DFT (PBEsol) gives a (010) slab of ordered Ge0.125Si0.875 (Cmm2) (H-passivated thin film, t = 19.0 Å) a valence band maximum below the vacuum level of 4.37 eV.
DFT (PBEsol) predicts that a (11-20) slab of ordered In0.2Ga0.8As (R3m) (d_slab = 4.1 Å) has a valence band maximum below the vacuum level of 5.22 eV.
DFT (PBEsol) predicts that the (11-20) surface of PbCdSeTe (R3m) (4.2 Å film) has a valence band maximum below the vacuum level of 4.91 eV.
PBE+D3(BJ) gives an ultrathin sheet of Sn3S5Se (R3) (3-layer-thick film) (remark: doubtful) a valence band maximum below the vacuum level of 6.63 eV.